Calculated properties

| Formula | Space group | Case | Functional | Remark | Formation energy E_f [eV] |
|---|---|---|---|---|---|
| hexagonal LaHfGe₃ | P6₃/mmc, hexagonal | Heᵢ×, 30-atom supercell, referenced to the pure elements | PET-MAD-S 1.6 (machine-learned potential) | - | 2.4 |
| monoclinic Ta₂NbNi₃Al₆ | Cm, monoclinic | V_{Ta}× (next to 7 Al, 5 Ni and 2 Ta), 36-atom supercell, referenced to the pure elements | r²SCAN+SOC | doubtful: it includes the strain energy of another functional's geometry | 1.6 |
| tetragonal Hf₂PdAg₃ | P4mm, tetragonal | Ag_{Hf}× (next to 9 Ag and 1 Pd), 24-atom supercell, referenced to the pure elements | DFT (PBEsol) | - | 0.7 |
| rhombohedral Cd₃Zn₂SeTe₄ | R3m, rhombohedral | V_{Zn}× (site 1 of 2), 40-atom supercell, referenced to the pure elements | DFT-LDA | doubtful: it includes the strain energy of another functional's geometry | 2.3 |
| CsAg3Se2 | C2/m | neutral Ag vacancy (next to 7 Ag and 3 Se), 36-atom cell, from the pure elements | HSE06 hybrid DFT | doubtful: it includes the strain energy of another functional's geometry | 1.1 |
| hexagonal Ti₆ZnTe₂ | P-62m, hexagonal | Zn_{Ti}× (11-fold site), 27-atom supercell, referenced to the pure elements | PET-MAD-S 1.6 (machine-learned potential) | - | 1.3 |
| rhombohedral Mg₅Ta₃N₈ | R-3m, rhombohedral | V_{N}× (next to 3 Mg and 3 Ta), 32-atom supercell, referenced to the pure elements | PET-OMat-S (machine-learned potential) | - | 3.8 |
| trigonal SrMgZn | P31m, trigonal | Mgᵢ×, 27-atom supercell, referenced to the pure elements | HSE06 hybrid DFT | doubtful: it includes the strain energy of another functional's geometry | 1.4 |